First-principles data

HfSnS2Se2 (No. 6), nanosheet, 2 layers by LDA (remark: doubtful) -> E_vac − E_F 6.2 eV
TaNi2 (I4/mmm), (110) surface, 6.7 Å film by PBE -> E_vac − E_F 4.6 eV
Pt2GeSi, (100) surface slab, about 7 Å thick ({110} on the underlying tetragonal axes), with Ta for the outermost Ge by PBEsol -> E_vac − E_F 4.7 eV
Ti2VC2N (No. 107), (110) slab, 6.3 Å film by revPBE -> E_vac − E_F 3.3 eV
LiRuGa2, (110) surface slab, about 11 Å thick, with Si for the outermost Ga by PBE -> E_vac − E_F 4.1 eV
anatase IrO2, (110) slab, 8.2 Å film by r2SCAN+D3(BJ) -> E_vac − E_F 6.3 eV
LaNi2Si2 (No. 139), (100) slab, 4.1 Å film by r2SCAN -> E_vac − E_F 3.8 eV
PdCoOSe (No. 160), (11-20) slab, 6.3 Å film by LDA -> E_vac − E_F 5.3 eV
CoNiGe2 (Pmn21), (010) surface, 5.3 Å film by PBEsol -> E_vac − E_F 4.7 eV
LiFeP (No. 129), (100) slab, 5.5 Å film by PBE (remark: doubtful) -> E_vac − E_F 4.3 eV
rock-salt ZrN (Fm-3m), (001) surface, 20.5 Å film by r2SCAN -> E_vac − E_F 2.0 eV; vs measured: ZrN (Fm-3m): work function 3.9 eV
MnFePBr (No. 25), nanosheet, 3 layers by LDA (remark: doubtful) -> E_vac − E_F 5.3 eV